According to r2SCAN+rVV10, an F atom (bonded to Zr of the surface; accepting an H bond from O; one of 2 alike) of reacted ClF3 (split into ClF (on O) and 2 × F (on Zr)) on surface-hydroxylated m-ZrO₂(-111) (4.5 OH_br/nm²) (coverage = 0.75/nm2) (remark: other products may be lower) has a fluorine–zirconium bond distance to the surface of 1.97 angstrom, an acceptor···H separation in the H bond accepted from O–H of 2.10 angstrom and a perpendicular height above the outermost heavy atom of the adsorbate-free substrate of 0.3 angstrom.